{"formula": "Sr-Ag-Ga-Al compound Sr2Ag3GaAl4", "sg": "P-4m2, No. 115", "xc": "DFT-r2SCAN", "EFG V_zz (Sr) [×10²¹ V/m²]": 2.55, "electric field gradient asymmetry η at the strontium nucleus": 0.51, "magnitude of the Sr quadrupole coupling constant [MHz]": 18.8, "frequency of the uppermost Sr NQR line [MHz]": 3.07, "EFG V_zz (Ga) [×10²¹ V/m²]": -4.25, "electric field gradient asymmetry η at the gallium nucleus": 0.00}
{"formula": "cesium thallium nickel bromide (CsTlNiBr6)", "sg": "P312, No. 149", "xc": "r²SCAN+U+rVV10", "magnetic moment at the Ni site [μB]": 1.65, "magnetic moment at the Br site [μB]": 0.04}
{"formula": "Zn-Ga-Al compound Zn7Ga12Al", "sg": "R-3, No. 148", "xc": "DFT-r2SCAN", "real part ε_1 of the complex permittivity for 633 nm light": -41, "imaginary part of the relative permittivity at 633 nm": 31}
{"formula": "barium strontium arsenide (BaSr2As6)", "sg": "Cmmm, No. 65", "xc": "r²SCAN+rVV10", "mean atoms-in-molecules (AIM) charge on Ba [e]": 1.35, "mean atoms-in-molecules (AIM) charge on Sr [e]": 1.45, "mean atoms-in-molecules (AIM) charge on As [e]": -0.71}
{"formula": "Ti6IrPt", "sg": "Pm-3", "xc": "DFT-r2SCAN", "B_0 [GPa]": 170}
{"formula": "ruthenium rhodium germanide (RuRh2Ge4)", "sg": "C2/m, No. 12", "xc": "DFT-r2SCAN", "remark": "metallic, and in good metals electrons carry most of the heat", "B/G": 2.01, "longitudinal speed of sound [km s⁻¹]": 5.01, "speed of sound (transverse waves) [km s⁻¹]": 2.74, "average elastic wave velocity v_m [km s⁻¹]": 3.05, "θ_D [K]": 354, "amorphous limit of the lattice thermal conductivity [W/(m K)]": 0.89}
{"formula": "Nb-Ga-Sn compound Nb6GaSn", "sg": "Amm2, No. 38", "xc": "DFT-r2SCAN", "remark": "metallic, and in good metals electrons carry most of the heat", "B/G": 2.48, "longitudinal speed of sound [km s⁻¹]": 5.49, "speed of sound (transverse waves) [km s⁻¹]": 2.81, "average elastic wave velocity v_m [km s⁻¹]": 3.15, "θ_D [K]": 358, "amorphous limit of the lattice thermal conductivity [W/(m K)]": 0.90}
{"formula": "Cu2MnGeS4", "sg": "I-42m", "xc": "DFT-r2SCAN", "energy separation to the next valence band of the same spin [eV]": 0.01}
{"formula": "rubidium calcium lead fluoride (Rb2CaPbF6)", "sg": "Fm-3m, No. 225", "xc": "DFT-r2SCAN", "energy above the convex hull [meV atom⁻¹]": 37, "atomization energy per atom [eV per atom]": 4.34, "crystal density [g/cm³]": 4.47, "SOC-corrected formation energy [eV per atom]": -3.139}
{"formula": "zirconium titanium palladium antimonide (ZrTi2Pd4Sb4)", "sg": "Pm, No. 6", "xc": "DFT-r2SCAN", "mean atoms-in-molecules (AIM) charge on Zr [e]": 1.62, "mean atoms-in-molecules (AIM) charge on Ti [e]": 1.34, "mean atoms-in-molecules (AIM) charge on Pd [e]": -0.67, "mean atoms-in-molecules (AIM) charge on Sb [e]": -0.41}
{"formula": "YHf2N3", "sg": "Immm", "xc": "DFT-r2SCAN", "mean atoms-in-molecules (AIM) charge on Y [e]": 1.79, "mean atoms-in-molecules (AIM) charge on Hf [e]": 2.10, "mean atoms-in-molecules (AIM) charge on N [e]": -2.00}
{"formula": "Cs2Ni3F8", "sg": "C2/m", "xc": "r²SCAN+U", "V/N [A^3/atom]": 17}